Computed values

compound & case & theory & remark & adsorption energy for molecular (undissociated) adsorption, negative if favorable [eV] \\
\hline
non-crystalline HfO2 with 6.7 surface OH groups per square nanometer & tetraisopropoxohafnium adsorbed on a full inhibitor layer of (dimethylamino)trimethylsilane (bound by SiMe3(NMe2) + H* → SiC3H9* + C2H7N; 2.5 per nm²), 1.19 nm² cell & HSE06-D3(BJ)//r²SCAN+rVV10 & not checked against measurements; crowded by its periodic images; one patch of a glass that a learned potential made & -1.18 \\